First-principles data

Compound, Space group, Method, Result
C10H4N2S4, P21/c, r2SCAN+rVV10 shifted to the HSE06 gap, index of refraction at 589 nm along a principal axis tilted 10° from a 1.80; RI at 589 nm (33° from the c axis) 2.29; real part of the refractive index for E ∥ b at 589 nm 2.47
BaCmSi4N7, P63mc, r2SCAN meta-GGA, formation energy relative to the convex hull 36 meV atom⁻¹; E_coh 5.84 eV/atom; density 6.11 g/cm³; net magnetisation 0.00 μB per formula unit; formation energy E_f calculated with spin–orbit coupling (SOC) -1.378 eV/atom